Within DFT-r2SCAN, NpPS in Cm is found to have a calculated band gap including spin-orbit coupling of 0.00 eV. BaBr$_{6}$CsPu in P-31c, trigonal was studied in r²SCAN+U, where its mean Bader charge on cesium atoms equals 0.88 e, its mean Bader charge on barium atoms equals 1.58 e, its mean Bader charge on plutonium atoms equals 1.96 e and its mean Bader charge on bromine atoms equals -0.74 e. X1-La$_{2}$O$_{5}$Si was studied in GW (G₀W₀@r²SCAN), where its QP renormalization factor Z$_{VBM}$ equals 0.77 and its quasiparticle residue at the bottom of the conduction band equals 0.82. Within DFT-r2SCAN, Fe$_{2}$V$_{3}$W in Cmmm, orthorhombic is found to have a d ln μ/d ln V of the magnetic moment μ of 2.73 and a bulk modulus (K) of 162 GPa.